First-principles data

- La2PtO4 (space group Cmce): r²SCAN+SOC (remark: The undoped crystal's own electrons and holes change the coefficient by 10 μV/K or more up to 10¹⁸ per cm³ at 600 K and up to 10²⁰ at 900 K, and the second set's often at heavier doping and lower temperature too. Those values, of which some even have their sign reversed, hang on the gap, and on giving electrons and holes the same relaxation time. r2SCAN usually makes a gap too narrow. HSE06 gives these bands a gap of 1.76 eV) intrinsic σ/τ at 600 K 0.014 ×10¹⁸ per Ω m s, intrinsic σ/τ at 900 K 0.26 ×10¹⁸ per Ω m s
- monoclinic PtSnS₄ (space group C2/m, no. 12), temperature: 600 K: r²SCAN+rVV10 phonon frequency below which 50% of the heat is carried 68 cm⁻¹, phonon frequency below which 90% of the heat is carried 125 cm⁻¹